At the HSE06 level, a substitutional silicon impurity at the copper site (SiCu) in kusachiite (copper bismuth oxide) (substitution level 1/4) (remark: not the ground state) shows a theoretical occupied-unoccupied gap of 1.332 eV, a total spin moment per cell of 1 μB and a highest spin moment of any atom of 0.718 μB.
According to PBEsol, a neutral antimony-on-indium antisite defect (SbIn) in In2Ga4AlSb7 in Imm2 (28 atoms/cell) has a theoretical occupied-unoccupied gap of 0.000 eV.
At the PBEsol level, Ru substituting for Ti in geikielite (MgTiO3) in R-3 (1 in 14) shows a theoretical occupied-unoccupied gap of 0.085 eV.
At the DD-r2SCANH level, a substitutional tin impurity at the phosphorus site (SnP) (site 3 of 5) in In4Al4P7As in P2 (substitution level 1/14) shows a theoretical occupied-unoccupied gap of 0.000 eV and a highest spin moment of any atom of 0.262 μB.
According to PBEsol, a substitutional niobium impurity at the chromium site (NbCr) in Cr2Ag2SbS6 in C2/m (substitution level 1/6) has a theoretical occupied-unoccupied gap of 0.186 eV and a theoretical largest spacing between adjacent energy levels near the Fermi level of 0.209 eV.
According to HSE06, a neutral vacancy on the germanium sublattice (VGe) (site 2 of 3) in SiGe in P-6m2 (36 atoms/cell) (remark: doubtful: the moment doesn't fit the electron count, so bands are partly filled on this k-mesh) has a theoretical occupied-unoccupied gap of 0.000 eV, a total spin moment per cell of 2.5 μB and a highest spin moment of any atom of 0.222 μB.
At the HSE03 level, stannite-type CZTSe shows a theoretical occupied-unoccupied gap of 0.527 eV.
At the r2SCAN level, a neutral Sb-on-As antisite (site 3 of 4) in Ga4BAs4Sb in R3m (40-atom cell) shows a theoretical occupied-unoccupied gap of 0.000 eV.
At the LDA level, a substitutional arsenic impurity at the sulfur site (AsS) in Ag2HgSnS2Te2 in C2 (substitution level 1/8) shows a theoretical occupied-unoccupied gap of 0.000 eV.
According to PBEsol, a substitutional silver impurity at the ruthenium site (AgRu) (site 1 of 3) in Ru2Ge3 in P-4c2 (doped with 6.25% silver) has a theoretical occupied-unoccupied gap of 0.000 eV.
At the LDA level, a substitutional antimony impurity at the tin site (SbSn) (next to 2 Ge and 2 Sn) in Sn2GeSi in I212121 (substitution level 1/16) shows a theoretical occupied-unoccupied gap of 0.000 eV.
At the WC level, a neutral interstitial oxygen atom (O_i) in MgPbSn4Se6 in P2/m (24 atoms/cell) shows a theoretical occupied-unoccupied gap of 0.101 eV.
At the r2SCAN level, a substitutional iron impurity at the gallium site (FeGa) (site 3 of 5) in Ga7BAs4Sb4 in Amm2 (substitution level 1/14) (remark: doubtful: the moment doesn't fit the electron count, so bands are partly filled on this k-mesh) shows a theoretical occupied-unoccupied gap of 0.000 eV.
At the PBEsol level, a neutral vacancy on the tin sublattice (VSn) (site 3 of 6) in Sn3GeSi2 in Cm (36 atoms/cell) shows a theoretical occupied-unoccupied gap of 0.000 eV.
At the r2SCAN+rVV10 level, a neutral vacancy on the molybdenum sublattice (VMo) (next to 4 Se and 2 Te) in WMoSe2Te2 in Pmm2 (24 atoms/cell) shows a theoretical occupied-unoccupied gap of 0.000 eV.
According to r2SCAN+rVV10, S substituting for N (site 2 of 4) in In2NP in P3m1 (1 in 12) has a theoretical occupied-unoccupied gap of 0.000 eV.
According to HSE06, Fe substituting for Si in ZnIn2SiO6 in R-3 (1 in 4) has a theoretical occupied-unoccupied gap of 3.214 eV, a total spin moment per cell of 2 μB and a highest spin moment of any atom of 2.022 μB.
According to GW (G0W0@r2SCAN), a substitutional germanium impurity at the niobium site (GeNb) in B-niobium pentoxide (substitution level 1/8) has a theoretical occupied-unoccupied gap of 1.822 eV.
At the r2SCAN+D3(BJ)-ATM level, a substitutional iridium impurity at the zirconium site (IrZr) in K2NiF4-type Ba2ZrO4 (substitution level 1/5) (remark: doubtful: the run may have ended in a false, metastable or unconverged electronic or spin state) shows a theoretical occupied-unoccupied gap of 0.000 eV.
According to r2SCAN, a neutral vacancy on the antimony sublattice (VSb) in NaLi2Sb in Fm-3m (32 atoms/cell) has a theoretical occupied-unoccupied gap of 0.000 eV.
According to r2SCAN, a neutral vacancy on the silicon sublattice (VSi) (4-fold site) in Si6C5Ge in C222 (48 atoms/cell) has a theoretical occupied-unoccupied gap of 0.115 eV.
At the optB86b-vdW level, Sb2AsS2 in C2/m shows a theoretical occupied-unoccupied gap of 0.150 eV.
At the TASK level, Re substituting for Sn in ilmenite-type CaSnO3 (1 in 8) shows a theoretical occupied-unoccupied gap of 2.337 eV.
At the PBEsol level, a substitutional tungsten impurity at the copper site (WCu) in stannite copper zinc germanium selenide (substitution level 1/8) shows a theoretical occupied-unoccupied gap of 0.000 eV.